Computed values

compound & case & method & remark & result \\
\hline
the gas-phase reaction AlH2(CH3CH(CH3)O) → AlH2(CH3CHO) + CH3 & - & r2SCAN+rVV10//PBE0-D3(BJ) & not checked against measurements & reaction enthalpy at 298 K 318.9 kJ/mol \\
gas-phase reaction SiF2 → SiF + F & - & CCSD(T)//PBE0-D3(BJ) & - & reaction enthalpy at 298 K 640.8 kJ/mol \\
the gas-phase reaction IrO2 → Ir + O2 & - & PBE0-D3(BJ) & not checked against measurements; spin-orbit coupling is treated only roughly & reaction enthalpy at 298 K 428.7 kJ/mol; reaction entropy at 298 K and 1 bar 120 J/(mol K) \\
the gas-phase reaction WBr5 + H2 → WHBr4 + HBr & - & PBE0-D3(BJ) & not checked against measurements; spin-orbit coupling is treated only roughly & reaction enthalpy at 298 K 74.4 kJ/mol; reaction entropy at 298 K and 1 bar 43 J/(mol K) \\
gas-phase reaction BH2I → BH2 + I & - & optB88-vdW//PBE0-D3(BJ) & not checked against measurements & reaction enthalpy at 298 K 353.8 kJ/mol \\
gas-phase conversion of SiH$_{2}$I$_{2}$ to SiHI$_{2}$NHNH$_{2}$ via protonolysis by N$_{2}$H$_{4}$ with release of H$_{2}$ & - & ωB97M-V//ωB97X-D3(BJ) & - & reaction enthalpy at 298 K -60.4 kJ/mol; Gibbs energy of reaction at 100 °C and 1 bar -46.6 kJ/mol; Gibbs energy of reaction at 200 °C and 1 bar -42.9 kJ/mol; Gibbs energy of reaction at 300 °C and 1 bar -39.5 kJ/mol; Gibbs energy of reaction at 400 °C and 1 bar -36.2 kJ/mol \\
gas-phase reaction Ga(NiPr2)3 → GaH(NiPr2)2 + iPrN=CMe2 & - & ωB97M-V//PBE0-D3(BJ) & not checked against measurements & reaction enthalpy at 298 K 85.5 kJ/mol; Gibbs energy of reaction at 298 K and 1 bar 18 kJ/mol; Gibbs energy of reaction at 500 K and 1 bar -29 kJ/mol; Gibbs energy of reaction at 700 K and 1 bar -75 kJ/mol \\
gas-phase oxidative addition Ru(Me-amd)2(CO) + SiH4 → RuH(Me-amd)2(SiH3)(CO) & Me-amd: N,N'-dimethylacetamidinate & PW6B95-D3(BJ)//ωB97X-D3(BJ) & the same calculation in ωB97M-V missed its lab check on transition metals' reaction enthalpies; a species has a lower, rearranged form; the bond is only partly broken in the product & reaction enthalpy at 298 K -97.8 kJ/mol \\
gas-phase conversion of CoCl$_{2}$ to Co(SiH$_{3}$)Cl via silylation by SiH$_{4}$ with release of HCl & - & CCSD(T)//ωB97X-D3(BJ) & not checked against measurements & reaction enthalpy at 298 K 142.1 kJ/mol \\
protolysis reaction ScCl3(g) + (CH3)2NNH2(g) → Sc(CH3N(CH3)NH)Cl2(g) + HCl(g) & - & r2SCAN-D4//ωB97X-D3(BJ) & the same calculation in ωB97M-V missed its lab check on transition metals' reaction enthalpies & reaction enthalpy at 298 K 14.5 kJ/mol \\
gas-phase reaction MoO2Br2 + Si(NH2)(OSiH3)3 → MoO(NHSi(OSiH3)3)(OH)Br2 & second reactant: a molecular model of an amino group on oxide; surface modeled: silicon oxynitride & PW6B95-D3(BJ)//ωB97X-D3(BJ) & not checked against measurements; the new group bends back onto the metal, which a surface may not allow & reaction enthalpy at 298 K -16.7 kJ/mol \\
gas-phase reaction AlH(CH3)Cl → AlH(CH3) + Cl & - & RPBE//PBE0-D3(BJ) & not checked against measurements & reaction enthalpy at 298 K 470.2 kJ/mol \\